At the r2SCAN level, Hf2Te (P63/mmc) shows a shear modulus of 66 GPa and a modulus of elasticity of 165 GPa.

At the r2SCAN+rVV10 with HSE06 band edges level, Ba2ZnN2(001) with a BaZrO3(100) overlayer shows a valence-band offset (film minus the substrate) of -1.86 eV and a conduction-band offset (film minus the substrate) of 1.64 eV.

According to r2SCAN+rVV10 with HSE06 band edges, P21/c ZrO2(110) on P42/mnm TiO2(100) has a valence-band offset (film minus the substrate) of 0.132 eV and a conduction-band offset (film minus the substrate) of 1.96 eV.

According to r2SCAN+rVV10, HoS(100) with a MgPd(100) overlayer, fit 2 has a work of separation (WoS) of 2.14 J/m2, a shortest interatomic distance across the interface of 2.66 Å and a contact potential difference Φ(film) − Φ(substrate) of 2.37 eV.